According to DFT-r2SCAN, the 12 O atoms (those within 4 Å of the defect) at an O vacancy (charge +2; the missing O was bonded to 2 In and 1 Ga; nearest metals Ga at 2.0 Å, In at 2.4 Å, In at 2.4 Å, Zn at 3.1 Å and Ga at 3.3 Å) in non-crystalline In–Ga–Zn oxide with [In]:[Ga]:[Zn] = 2:1:2 (remark: not checked against measurements; a learned potential made the glass; without the cell's charged background, about 0.2 eV higher per unit of positive charge) has a mean initial-state O 1s binding-energy shift (relative to the same atoms without the defect) of 0.42 eV.
According to DFT-r2SCAN, the 16 O atoms (those within 4 Å of the defect) at an O vacancy holding two H (charge 0; as two H on metals; the missing O was bonded to 2 Ga and 1 Zn; nearest metals Ga at 1.7 Å, Zn at 1.8 Å, Ga at 2.1 Å, Ga at 3.0 Å and Ga at 3.3 Å) in amorphous GaZnO_x (Ga/Zn = 2/1) (remark: not checked against measurements; a learned potential made the glass) has a mean initial-state O 1s binding-energy shift (relative to the same atoms without the defect) of -0.10 eV.
At the DFT-r2SCAN level, the 11 O atoms (those within 4 Å of the defect) at interstitial H (charge -1; as H on metal; nearest metals Zn at 1.6 Å, Zn at 1.7 Å, Zn at 2.0 Å, Zn at 2.6 Å and Zn at 3.4 Å) in amorphous InZnO_x (In/Zn = 1/3) (remark: not checked against measurements; a learned potential made the glass; usually not the lowest form at this charge; without the cell's charged background, about 0.2 eV higher per unit of positive charge) shows a mean initial-state O 1s binding-energy shift (relative to the same atoms without the defect) of -0.10 eV.
According to DFT-r2SCAN, the 11 O atoms (those within 4 Å of the defect) at an O vacancy (charge 0; the missing O was bonded to 3 In and 1 Zn; nearest metals Zn at 1.5 Å, In at 2.1 Å, In at 2.1 Å, In at 2.6 Å and In at 3.5 Å) in non-crystalline In–Ga–Zn oxide with [In]:[Ga]:[Zn] = 2:1:1 (remark: not checked against measurements; a learned potential made the glass; it may ionize in a larger cell) has a mean initial-state O 1s binding-energy shift (relative to the same atoms without the defect) of 0.10 eV.